amorphous In-Zn oxide (In:Zn = 1:3), O atom (neighbours Zn at 1.91 Å (which has 4 O), Zn at 1.95 Å (4 O), Zn at 1.96 Å (5 O), Zn at 2.02 Å (4 O); H at 2.14 Å; 2.14 Å from the defect) at interstitial H (charge 0; as H on metal; nearest metals Zn at 1.7 Å, Zn at 2.0 Å, Zn at 2.2 Å, Zn at 2.7 Å and Zn at 2.8 Å) / HSE06 on r²SCAN geometries (remark: a learned potential made the glass; the structure isn't a minimum in HSE06; this form is never the stable one in HSE06) / s contribution to the local spin moment in the PAW sphere: 0.006 electrons / l = 1 projected spin population in the atom's PAW augmentation sphere: 0.073 electrons
gaseous BHF2 / PBE0-D3(BJ) / B-F bond length: 1.31 Å / B-H bond length: 1.19 Å
TiN(111), with a full layer of O in the places of the next N, and H on one O in three, Cl atom (bonded to Ti; one of 4 alike) of intact adsorbed TiCl4, coverage 1.08 per nm² / r²SCAN ΔSCF on r²SCAN+rVV10 geometries (remark: its lab check passed, but had no case like this; an idealized termination) / binding energy E_b of the chlorine 2p3/2 level with respect to the Fermi energy after calibration to one experimental line: 197.91 eV
two H at a single O vacancy site in amorphous In Ga Zn oxide with In, Ga and Zn in the atomic ratio 3:1:1, site mean / HSE06 (relaxed in HSE06) + transition-state theory with r²SCAN prefactors (remark: a learned potential made the glass; not checked against measurements) / base-10 logarithm of the transition-state-theory rate (per second) of the lowest-barrier H hop between metal neighbors, q = 0, 100 °C: 5.0 / base-10 logarithm of the transition-state-theory rate (per second) of the lowest-barrier H hop between metal neighbors, q = 0, 250 °C: 7.3 / base-10 logarithm of the transition-state-theory rate (per second) of the lowest-barrier H hop between metal neighbors, q = 0, 400 °C: 8.6
non-crystalline In–Ga–Zn oxide with [In]:[Ga]:[Zn] = 1:3:2, Ga atom (bonded to 4 O; 3.55 Å from the defect) at interstitial H (charge -1; as H on metal; nearest metals Zn at 1.9 Å, In at 1.9 Å, Ga at 2.6 Å, In at 2.8 Å and Zn at 2.8 Å) / HSE06 on r²SCAN geometries (remark: such values missed their lab check; a learned potential made the glass; usually not the lowest form at this charge; includes a lasting rearrangement of the glass) / C_Q (e²qQ/h) of ⁷¹Ga: 34.1 MHz
wurtzite AlN co-doped with Ca (16.7% of cation sites) and Hf (16.7% of cation sites), zero stress, single Al32Ca8Hf8N48 SQS, homogeneous polarization switching via the nonpolar h-BN-like phase / DFT-LDA (remark: the same calculation in r2SCAN+rVV10 missed its lab check; real films switch at far lower fields) / intrinsic coercive field from max. dE/dP along the path, forward switching: 16.0 MV/cm / backward-switching intrinsic E_c, from the steepest gradient of the energy–polarization path: 15.2 MV/cm
zincite (zinc monoxide), Sc dopant on a Zn site (Sc_{Zn}), 1×10²⁰ cm⁻³ of defects in the +1 charge state, neglecting phonon-carrier scattering / HSE06 (partly with r²SCAN force constants) + T-matrix and Boltzmann transport (remark: the same calculation in r2SCAN missed its lab check on dopants that give free carriers; the defect's scattering is probably a little low; the longest shear waves are probably too slow) / average phonon-defect scattering rate at 0.5 THz: 0.034 ns⁻¹ / average phonon-defect scattering rate at 1 THz: 0.33 ns⁻¹
MoCl2* → MoCl* + Cl* on the Si-terminated Mo3Si(110) surface / harmonic transition-state theory on RPBE//rev-vdW-DF2 / 200 °C forward rate constant, log10(k/s⁻¹): 11.7 / 300 °C forward rate constant, log10(k/s⁻¹): 11.9 / 400 °C forward rate constant, log10(k/s⁻¹): 12.1 / base-10 logarithm of the per-site reverse rate constant in s⁻¹ at 300 °C and unit coverages: 10.8
gas-phase dissociative ionization e⁻ + 1-C6H12 → nPr⁺ (rearranged) + allyl + 2 e⁻, parent molecule: 1-hexene, allyl: allyl radical / CCSD(T)//ωB97X-D3(BJ) / E_th (thermochemical, 0 K): 10.45 eV
6-atom Ti cluster on clean W2N(001) in the tetragonal β-Mo2N structure type, lowest-energy structure found, unreacted with the surface / RPBE (remark: the same calculation in r2SCAN+rVV10 missed its lab check; a larger cell may hold a lower, longer shape; rests on an intact structure that is metastable against reacting with the surface; the surface is metastable, as it has a lower form) / energy released per atom when isolated adatoms aggregate into the cluster (positive if exothermic): 0.48 eV / detachment energy of one atom to an isolated adatom: 0.69 eV / energy per metal atom referenced to the bulk phase of the metal: -0.04 eV / average binding energy per atom of the supported cluster, free-atom reference (positive = bound): 4.85 eV / energy required to break up into separate 4- and 2-atom clusters on the surface: 0.79 eV / energy required to break up into separate 3- and 3-atom clusters on the surface: 1.71 eV
distorted cubic TaN(100) without adsorbates, surface Ta atom (bonded to 5 N, and to O of the adsorbate; 0.6 Å below the adsorbate-free surface's top heavy atom; one of 2 alike) beside intact adsorbed HCOOH, at a coverage of 0.65/nm² / r²SCAN ΔSCF on r²SCAN+rVV10 geometries (remark: its lab check passed, but had no case like this; the thin slab distorts; the surface is metastable, as it has a lower form; the slab is probably too thin, so it may be 0.4 eV off; its calibration, in a metal, may not carry over; at best metastable, as a reacted form is lower) / binding energy E_b of the tantalum 4f7/2 level with respect to the Fermi energy after calibration to one experimental line: 23.87 eV
the reaction 3 Rh(acac)(CO)2(g) + 4 SiH3CH3(g) → Rh3Si4(s) + 3 CH3CCH(g) + 3 CH2CO(g) + 9 CO(g) + 12 H2(g) + CH3(g), acac: acetylacetonate / RPBE//rev-vdW-DF2 (remark: this method missed its lab check, putting depositions too far uphill) / E_elec(products) − E_elec(reactants): 16.27 eV / Gibbs free energy of reaction at 200 °C and 1 bar partial pressure of each gas: 0.05 eV / Gibbs free energy of reaction at 300 °C and 1 bar partial pressure of each gas: -2.80 eV / Gibbs free energy of reaction at 400 °C and 1 bar partial pressure of each gas: -5.66 eV
Si_3≡Si• centre near the interface of SiO2 on Si0.75Ge0.25(001) strained to Si, depth in Si0.75Ge0.25 = 0.8 Å, relative to interface 2 / HSE (remark: one site in one model) / integrated spin density in charge state 0: 1 μ_B / closest-neighbor bond length of the Si atom, to another Si, charge state 0: 2.346 Å / intrinsic atomic orbital (IAO) partial charge of Si in charge state 0: -0.02 e / max. Hirshfeld spin per atom (Si, q = 0): 0.56 μ_B
β-Si3N4(0001) with 6.0 F and 6.0 NH per nm², C atom (in C4H12HfO4; bonded to 3 H and O; C-O 1.45 Å) of reacted Hf(OMe)4 (turned into C4H12FHfO4 (with F from the slab, on Si)), coverage 0.67 per nm² / PBEsol ΔSCF on r²SCAN+rVV10 geometries (remark: its lab check passed, but had no case like this; other products may be lower) / C 1s binding energy (referenced to the vacuum level of the adsorbate-free surface, calibrated to one measured line): 291.78 eV
single In dopant replacing a host atom 2.2 Å under the W(110) surface / rev-vdW-DF2 (remark: this method missed its lab check on pure metals) / E_form(In_W) with respect to InH3(g) − 3/2 H2(g) and solid W: -0.03 eV / E_seg (vs. equivalent site 4.4 Å deep, negative when this site is preferred): 0.15 eV
the reaction Ru(EtCp)2(g) + 5 CH3CH2OH(g) → Ru(s) + 5 CH3CHO(g) + 7 C2H4(g) / optB88-vdW//rev-vdW-DF2 (remark: this method missed its lab check, putting depositions too far uphill) / E_elec(products) − E_elec(reactants): 6.30 eV / Gibbs free energy of reaction at 200 °C and 1 bar partial pressure of each gas: 0.43 eV / Gibbs free energy of reaction at 300 °C and 1 bar partial pressure of each gas: -0.61 eV / Gibbs free energy of reaction at 400 °C and 1 bar partial pressure of each gas: -1.65 eV